crystal	symmetry	case	method	remark	result
Y2Zr2O7	C2/m	F substituting for O (4-fold site), 1 in 21	DFT (PBEsol)	-	ΔE_sub 1.8 eV
cubic double perovskite Sr2AlNbO6	-	In atom occupying a Sr lattice site (In_Sr), 1-in-8 replacement	DD-r2SCANH	doubtful	theoretical largest energy gap near the Fermi level 2.062 eV